Task: estimate the GGA-PBEsol result for In substituting for Rh in RhPtO4 (space group Cmmm) (1 in 4).
Answer: density of states within about 0.4 eV of the Fermi level 0.504 states/eV per atom

Q: What does rSCAN give for monoclinic PtCoNi2Si4 (space group Pm)?
A: The density of states within about 0.4 eV of the Fermi level is 0.269 states/eV per atom.

Q: What does GGA-PBEsol give for Pt substituting for Ni (next to 8 Ni and 4 Si) in Ni6GaSi (space group P4/mmm) (4.17% Pt) (remark: doubtful)?
A: The density of states within about 0.4 eV of the Fermi level is 0.724 states/eV per atom and the spin polarisation near the Fermi level is -16.43 %.

Task: estimate the LDA result for Ge substituting for Si in ZrVCoSi2 (space group I-4m2) (10% Ge).
Answer: density of states within about 0.4 eV of the Fermi level 0.977 states/eV per atom, spin polarisation near the Fermi level 11.11 %, net spin moment of the cell 7.582 μB and largest spin moment on one atom 0.788 μB

Q: What does RPBE give for Ru_Fe (site 2 of 2) in hexagonal TaFe2 (space group P6_3/mmc) (12.5% Ru) (remark: doubtful)?
A: The density of states within about 0.4 eV of the Fermi level is 1.199 states/eV per atom, the spin polarisation near the Fermi level is -1.68 %, the net spin moment of the cell is 3.211 μB and the largest spin moment on one atom is 1.025 μB.

Q: What does GGA-PBEsol give for trigonal Zr3C2N (space group P-31m)?
A: The density of states within about 0.4 eV of the Fermi level is 0.324 states/eV per atom.

Task: estimate the r²SCAN result for neutral V_Ta in rhombohedral TaSiC2 (space group R3m) (28-atom cell).
Answer: density of states within about 0.4 eV of the Fermi level 0.235 states/eV per atom

Q: What does GGA-PBE give for orthorhombic TaNbN2 (space group Pmm2)?
A: The density of states within about 0.4 eV of the Fermi level is 0.090 states/eV per atom.

Q: What does PBE+D3(BJ) give for Bi substituting for Se (next to 3 Ta) in TaWSe4 (space group P-6m2) (6.25% Bi)?
A: The density of states within about 0.4 eV of the Fermi level is 0.309 states/eV per atom.

Q: What does GGA-PBEsol give for rhombohedral RuCoAl4 (space group R-3m)?
A: The density of states within about 0.4 eV of the Fermi level is 0.507 states/eV per atom.

Task: estimate the vdW-DF2 result for orthorhombic Ba2PtLiAs2 (space group Amm2) (remark: doubtful).
Answer: density of states within about 0.4 eV of the Fermi level 0.363 states/eV per atom

Task: estimate the GGA-PBE result for rhombohedral Zr4C3N (space group R-3m).
Answer: density of states within about 0.4 eV of the Fermi level 0.171 states/eV per atom

Task: estimate the GGA-PBE result for beta1-Cu3Al (space group Fm-3m).
Answer: density of states within about 0.4 eV of the Fermi level 0.298 states/eV per atom

Task: estimate the LDA result for Hf_Zr in rock salt ZrC (1 in 16).
Answer: density of states within about 0.4 eV of the Fermi level 0.159 states/eV per atom

Q: What does TPSS give for tetragonal CuBiOTe (space group P4/nmm)?
A: The density of states within about 0.4 eV of the Fermi level is 0.132 states/eV per atom.

Q: What does r²SCAN give for neutral Li_Pb (next to 13 Li and 1 Pb) in orthorhombic Li7Pb2 (space group Cmmm) (36-atom cell)?
A: The density of states within about 0.4 eV of the Fermi level is 0.208 states/eV per atom.

Q: What does GGA-PBE give for Se_N (site 4 of 5) in tetragonal Ta3Nb3CN5 (space group P4mm) (10% Se)?
A: The density of states within about 0.4 eV of the Fermi level is 0.412 states/eV per atom.

Q: What does r²SCAN give for monoclinic Co3FeNi2P4 (space group Pm)?
A: The density of states within about 0.4 eV of the Fermi level is 0.310 states/eV per atom, the spin polarisation near the Fermi level is -26.39 % and the largest spin moment on one atom is 0.976 μB.

Task: estimate the LAK result for Pb substituting for In (site 3 of 3) in In7Bi (space group P-6m2) (14.3% Pb) (remark: doubtful: the k-mesh, or the interpolation on it, may be too coarse).
Answer: density of states within about 0.4 eV of the Fermi level 0.475 states/eV per atom

Task: estimate the r²SCAN result for monoclinic TiAu4 (space group C2/m) (remark: doubtful).
Answer: density of states within about 0.4 eV of the Fermi level 0.488 states/eV per atom

Task: estimate the TPSS result for neutral V_Ta (site 2 of 3) in trigonal TiTa3Al2C2 (space group P3m1) (32-atom cell).
Answer: density of states within about 0.4 eV of the Fermi level 0.350 states/eV per atom

Q: What does GGA-PBEsol give for neutral Pd_i in hexagonal EuCoPdAl9 (space group P-6m2) (24-atom cell) (remark: doubtful)?
A: The density of states within about 0.4 eV of the Fermi level is 0.516 states/eV per atom and the spin polarisation near the Fermi level is 46.70 %.

Q: What does GGA-PBEsol give for rock salt CdO?
A: The density of states within about 0.4 eV of the Fermi level is 0.298 states/eV per atom.

Q: What does r²SCAN give for Al substituting for Ir in IrO2 (space group Pa-3) (25% Al)?
A: The density of states within about 0.4 eV of the Fermi level is 0.537 states/eV per atom.